| compound | system | theory | remark | transition level above valence band of monolayer WS2 (+3/+2) [eV] | transition level above valence band of monolayer WS2 (+2/+1) [eV] |
|---|---|---|---|---|---|
| oxygen-vacancy–nitrogen complex near the interface of amorphous-HfO2-capped monolayer WS2 | 1.1 Å into the amorphous HfO2 from interface 1 | HISS | one site in one model; a metastable level in HSE06; the defect moves or rebonds away from this site; the same calculation in HSE06 missed its lab check | 0.41 | 0.35 |